PBEsol predicts that O4 Si1 Sn1 in P$\bar{4}$2$_1$m has a calculated band gap of 1.98 eV.
GW (G0W0@PBEsol) gives Ge1 O8 Si3 in Pmmm a calculated band gap of 6.66 eV.
HSE03 gives Mo1 Se1 Te1 in P$\bar{6}$m2 (under biaxial strain of +1.2% in the (0001) plane) a calculated band gap of 0.66 eV.
r2SCANh gives As1 O5 V1 in P$\bar{1}$ (under biaxial strain of +3% in the (001) plane) a calculated band gap of 2.33 eV.
HSE03 gives O1 Sn1 in Pmn2$_1$ a calculated band gap of 1.92 eV. Experiment gives O1 Sn1 (P4/nmm) a band gap of 0.7 eV.
WC predicts that C1 N2 Ta2 W1 in Amm2 (+3% [010] uniaxial strain) has a calculated band gap of 0.00 eV.
AM05 predicts that WMoN in R3m has a calculated band gap of 0.00 eV.
LDA gives Pb2ZrSnO6 in Amm2 a calculated band gap of 2.10 eV.
LDA gives chalcopyrite AgAlS$_2$ a calculated band gap of 1.79 eV. As measured, AgAlS2 (I-42d) has a band gap of 3.13 eV (chalcopyrite).
PBE gives Cu2 Hf1 Mg1 S4 in P$\bar{3}$m1 a calculated band gap of 0.00 eV.
TPSS gives C1 N5 Nb1 Ta4 W1 in Pm a calculated band gap of 0.00 eV.
GW (G0W0@PBE) predicts that zinc-blende ZnTe has a calculated band gap of 1.95 eV. Measurements on ZnTe (F-43m) find a band gap of 2.26 eV (298 K).